Simulation summary

In2Al2Se3S3 (C2) was studied in RPBE (remark: doubtful: it includes the strain energy of another functional's geometry), where its energy of mixing from InAlS3 and InAlSe3 in the R32 structure equals 7.470 meV/atom.